Computed values

1. RbScZnBr6 [P312]: N12-SX calculated minimum vertical band gap 4.215 eV
2. Na3Br2Cl [Cmcm]: r2SCAN static dielectric constant κ 6.1
3. CuMg2AlTe4 [I-42m]: MACE-MPA-0 (machine-learned potential) stiffness matrix element C44 21.51 GPa, maximum phonon frequency at Γ (simulation cell) 276.2 cm^-1, Voigt-Reuss-Hill Poisson ratio ν_VRH 0.338, polycrystalline P-wave velocity 3.855 km/s, transverse elastic wave velocity in the polycrystal 1.905 km/s, Debye temperature Θ_D from the average sound velocity 202.1 K
4. BaZn3Al [I4mm]: r2SCAN E_form -0.21 eV per atom
5. 10H-zinc(II) sulfide [P63mc], under biaxial strain of -2.4% in the (0001) plane, other dimensions fixed: LDA strain energy per atom 14.64 meV atom⁻¹, average in-plane normal stress (+ tensile, − compressive) -5.514 GPa
6. Cd4SnTe5 [R-3m]: MACE-MPA-0 (machine-learned potential) shear modulus (VRH average) 17.65 GPa, VRH-averaged elastic modulus E 46.60 GPa, stiffness matrix element C11 66.34 GPa, stiffness matrix element C12 31.63 GPa, stiffness matrix element C13 32.05 GPa, stiffness matrix element C33 64.46 GPa
7. OsGe [P213]: SOGGA11-X calculated minimum vertical band gap 2.676 eV
8. La2PtAg3 [Pmm2]: BEEF-vdW density of states N(E) averaged over approximately E_F ± 0.4 eV 0.742 states/eV per atom
9. CaAl2Te4 [P4/nbm]: LDA average electron effective mass 0.24 m_0
10. Sr2ZrPbO6 [P21/c]: mBEEF (remark: doubtful) harmonic mean of the directional hole effective masses 1.230 m_0
11. BaPbSO6 [P312], in the RaPbSO6 lattice: HISS+SOC calculated E_g 4.08 eV
12. MoGeO2 [C2/m], biaxial ε_∥ = -2%, (010) plane: HSE06 volume per atom 11.3 A^3/atom
13. Ag3HfF7 [Cm]: r2SCAN lattice parameter a 7.721 Å, lattice constant c 6.261 Å, calculated density 6.640 g cm⁻³, mean nearest-neighbor separation 2.137 Å, β angle of the conventional unit cell 120.0 degrees
14. ordered Hf0.5Zr0.5V5 [C2/m], biaxial ε_∥ = -0.8%, (001) plane: HSE06 calculated E_g 0.00 eV
15. AlCoIrNi [Pmmm]: PBEsol volume per atom 12.0 A^3/atom
16. ScRu3C [Pm-3m]: LAK volume per atom 13.9 A^3/atom